First-principles data

Formula  Symmetry  Case  Functional  Result
sodium antimonide (NaSb2)  C2/m  -  DFT (r2SCAN)  ΔHf -0.26 eV atom⁻¹
ordered Ge0.5Si0.5O2  Cmmm  +1% equibiaxial strain in (001)  DFT (PBEsol)  maximum first-shell bond length around oxygen 1.950 Å; relative change in the (001) interplanar spacing -0.552 %
Zr3Si3N8  Pm  -  PBE0@PBE  calculated band-gap energy 3.82 eV
calcium lead telluride (CaPbTe2)  P4/mmm  -  PBE0@PBE  calculated band-gap energy 2.04 eV